{"formula": "tetragonal gallium(III) telluride", "sg": "I41md", "case": "biaxially strained by -0.75% in the (001) plane", "xc": "rev-vdW-DF2", "elastic strain energy [meV atom⁻¹]": 0.842, "mean in-plane stress σ∥ (positive = tensile) [GPa]": -0.456}
{"formula": "orthorhombic LaPd4Pt", "sg": "Cmmm", "xc": "PET-OMat-S (machine-learned potential)", "lowest ω_opt(Γ) (< 0 if imaginary) [cm^-1]": 34.56}
{"formula": "tetragonal Ca8SnGeP2", "sg": "I4/mmm", "case": "under 2 GPa", "xc": "MS-PBEl", "density of states within about 0.4 eV of the Fermi energy [states/eV per atom]": 0.357}
{"formula": "Pb2ZnSSe2", "sg": "P-3m1", "xc": "DFT-HSE06", "ΔEf [eV atom⁻¹]": -0.54}